Simulation summary

With phonons alone in PBEsol, at 300 K, we obtain for MgRu2P2 (space group I4/mmm, No. 139) an electron mean free path λ (300 K) of 7.8 nm.
Calculations on KSrNbO4 (space group P4/nmm) with r2SCAN meta-GGA yield a theoretical density of 4.50 g cm⁻³, a decomposition energy (negative if stable) of 2 meV/atom and a crystal binding energy relative to isolated atoms of 5.82 eV atom⁻¹.
Calculations on PdPt3S4 (space group Fmmm, No. 69) (temperature: 300) with Boltzmann equation in PET-MAD, on a structure that the potential relaxed and DFT didn't yield a fractional contribution of the wave-like channel to κ_ph at T = 300 K from the BTE using a machine-learning potential (MLP) of 0.0 %, a fraction of the scattering of heat-carrying phonons arising from four-phonon (4ph) processes at 300 K in a Boltzmann transport calculation with a machine learning interatomic potential (MLIP) of 9 % and a κ-weighted median phonon MFP (MLIP, BTE, 300 K) of 150.5 nm.
With DFT (PBE), we obtain for NaLi4 (space group I4/m, No. 87) a ΔE_f of 0.03 eV atom⁻¹.
With anisotropic Eliashberg theory in PBEsol, we obtain for Lu2ScIr3 (space group P-3m1) an anisotropic Eliashberg T_c of 0.0 K.
Calculations on Ca2PCl (space group R-3m, No. 166) with r2SCAN+rVV10 yield an electron density-of-states effective mass of 1.18 m_0, a lightest principal electron mass of 0.47 m_0, a m*_e along the heaviest axis of 0.51 m_0, an energy separation to the next conduction band at the CBM of 1.78 eV, a m*_DOS,h of 3.07 m_0 and a lowest hole effective mass in any crystal direction of 1.65 m_0.
Calculations on scandium oxyiodide (space group R-3m, No. 166) with r2SCAN+D4 yield a CBM effective mass of 1.57 m_0.
Calculations on KTlO (space group R3m, No. 160) with r2SCAN+rVV10 yield a net spin moment of 0.00 Bohr magnetons per atom.
With HSE06 hybrid DFT, we obtain for cesium lithium tungstate (space group P63, No. 173) a mean atomic volume of 20.7 A^3/atom.
Calculations on Pd3Sc2Te3 (space group Imm2, No. 44) with r2SCAN+rVV10 yield a ΔE_f of -0.99 eV atom⁻¹.
Calculations on Rb2CuTaSe4 (space group Fddd, No. 70) with HSE06 hybrid DFT yield a calculated E_gap of 2.39 eV.
With r2SCAN meta-GGA, we obtain for Sr2AlVO6 (space group Fm-3m, No. 225) an ε_s of 40.5.
With DD-r2SCANH with spin-orbit coupling, we obtain for ZrIrSb (space group F-43m, No. 216) an energy by which the lowest direct gap exceeds the band gap with the DD-r2SCANH functional of 0.46 eV.
With r2SCAN meta-GGA, we obtain for PbPd4Te3 (space group Imm2, No. 44) a ΔE_f of -0.38 eV atom⁻¹.
Calculations on LiBe3AlS5 (space group Pna21, No. 33) with r2SCAN meta-GGA yield a ΔE_f of -1.28 eV atom⁻¹.
Calculations on YPt2Ga2 (space group I4/mmm, No. 139) (wavelength: 633, thickness: 10) with DFT (PBE) yield a chroma C* of 20, a solar absorptivity of a planar surface of 34 %, a visible light transmittance of a 10 nm thick film of 49 % and a photon-energy span of the hyperbolic band of 0.00 eV.